Formula; System; Method; Remark; Result
hydrogen-passivated silicon (001) surface with 2×1 periodicity; "reaction SiH4(g) + H* → SiH3* + H2(g) (exchange with a surface group; the molecule's Si atom gives one of its own H atoms to the leaving group, and takes the surface's) at a surface Si atom, surface cell area 2.36 nm²"; RPBE//r2SCAN+rVV10; not checked against measurements; "adsorption energy before reaction (negative if bound) 0.18 eV; reaction energy (from the separated reactants to the separated products) 0.02 eV; reaction energy (from the separated reactants to the adsorbed products, before desorption) 0.09 eV; desorption energy of the gaseous product -0.07 eV"
zinc-blende AlAs; Hᵢ diffusion, path: the lowest for long-range travel, charge +1; DFT (PBEsol); not checked against measurements; "lowest principal value of the saddle's elastic dipole less the ground state's orientation average (positive if it expands the crystal) -6.2 eV; middle principal value of the saddle's elastic dipole less the ground state's orientation average (positive if it expands the crystal) -1.8 eV; highest principal value of the saddle's elastic dipole less the ground state's orientation average (positive if it expands the crystal) -1.4 eV"